Simulation summary

Task: estimate the r²SCAN+rVV10 result for In2AgI3 (010) (Pnma).
Answer: surface energy 0.24 J/m2

Q: What does r2SCAN give for In3GeO6 (01-12) (R-3)?
A: The surface energy is 0.69 J/m2.

Q: What does r2SCAN give for the (110) surface of V47WN24 (Cm)?
A: The surface energy is 3.08 J/m2.

Task: estimate the r2SCAN result for Hf3SiC (010) (Cmcm).
Answer: surface energy 2.25 J/m2

Q: What does r²SCAN+rVV10 give for ordered Hf0.875Ti0.125O2 (010) (P1)?
A: The surface energy is 1.57 J/m2.

Q: What does r2SCAN give for Fe5Si2B (101) (I4/mcm)?
A: The surface energy is 1.93 J/m2.

Task: estimate the r2SCAN result for NiMg5Nd (132) (Cmcm) (no spin).
Answer: surface energy 0.97 J/m2

Task: estimate the r²SCAN+rVV10 result for HgAg2SiTeSe3 (001) (Cm) (remark: may be polar).
Answer: surface energy 0.85 J/m2

Q: What does r2SCAN give for L21 GaTaCo2 (111)?
A: The surface energy is 2.83 J/m2.

Q: What does r2SCAN give for TaIrO4 (100) (I4_1md)?
A: The surface energy is 1.33 J/m2.

Task: estimate the r²SCAN+rVV10 result for spinel Sc2CdSe4 (111).
Answer: surface energy 0.79 J/m2

Q: What does PBEsol give for spinel Rh2CdO4 (100)?
A: The surface energy is 1.55 J/m2.

Q: What does r2SCAN give for the (0001) surface of Ta2GaC MAX phase (P63/mmc)?
A: The surface energy is 2.47 J/m2.

Task: estimate the r²SCAN+rVV10 result for Nb3As (110) (P4_2/n).
Answer: surface energy 1.95 J/m2

Task: estimate the r2SCAN result for ordered Cd0.8Zn0.2Te (121) (I-4).
Answer: surface energy 0.39 J/m2

Q: What does r²SCAN+rVV10 give for V2HgO6 (310) (Pbcn)?
A: The surface energy is 0.70 J/m2.